Formula & Symmetry & Theory & Result \\
\hline
CsSr2Cl5 & Immm & r²SCAN+rVV10 & mean Bader charge (Cs) 0.88 e; mean Bader charge (Sr) 1.62 e; mean Bader charge (Cl) -0.82 e \\
Sr3Hg2 & P4/mbm & DFT-r2SCAN & bulk modulus 26 GPa \\